{"compound": "bare W(110)", "system": "surface W atom (bonded to 10 W, and to C of the adsorbate; level with the adsorbate-free surface's top heavy atom; one of 2 alike) beside intact adsorbed PhSH, coverage 0.88 per nm²", "method": "RPBE ΔSCF on r2SCAN+rVV10 geometries", "remark": "its lab check passed, but had no case like this; at best metastable, as a reacted form is lower", "W 4f7/2 core-level binding energy relative to E_F (calibrated against one experimental peak) [eV]": 31.20, "ΔBE(W 4f7/2) vs. the substrate peak [eV]": -0.19}